Computed values

1H-MoS$_{2}$ monolayer (free-standing) with two nearest-possible S vacancies on opposite faces, plus one Ne atom, at the transition state for permeation; HSE06-D3(BJ) on r2SCAN+rVV10 geometries (remark: bonds of the sheet break open); total spin magnetic moment 2 Bohr magnetons; magnitude of the largest atomic moment opposing the main one, in its PAW sphere 1.28 Bohr magnetons; largest magnitude among the atomic moments, PAW sphere 1.63 Bohr magnetons; computed band gap at Γ for a periodic sheet of 79 atoms 1.01 eV
AlI$_{3}$ on Al-terminated Ni$_{2}$Al$_{3}$(10$\bar{1}$1); rev-vdW-DF2 (remark: this method missed its lab check; some starts fell apart, so it may be short-lived); ΔE$_{ads}$ (negative for stable adsorption) -2.92 eV; formation energy (reference species: Al(s), HI(g), H$_{2}$(g)) -5.64 eV
conversion of adsorbed CHCHCCCHCHCC and adsorbed oxygen into adsorbed CCHCCCHCHCC and adsorbed OH on Rh(100); harmonic transition-state theory on RPBE//rev-vdW-DF2; lg(k$_{f}$/s⁻¹) at 200 °C, site-normalised, unit coverages 0.7; lg(k$_{f}$/s⁻¹) at 300 °C, site-normalised, unit coverages 2.8; lg(k$_{f}$/s⁻¹) at 400 °C, site-normalised, unit coverages 4.3; log10 k$_{b}$ (s⁻¹ per site, unit coverages) at 300 °C 2.6
amorphous In-Ga-Zn oxide (In:Ga:Zn = 1:1:2), Ga atom (bonded to 4 O; 2.86 Å from the defect) at interstitial H (charge +1; as a hydroxyl; nearest metals Zn at 2.4 Å, Zn at 2.6 Å, Zn at 2.8 Å, Ga at 2.9 Å and In at 3.0 Å); LAK on r2SCAN geometries (remark: such values missed their lab check; a learned potential made the glass; includes a lasting rearrangement of the glass); ⁷¹Ga QCC (C_Q) 15.2 MHz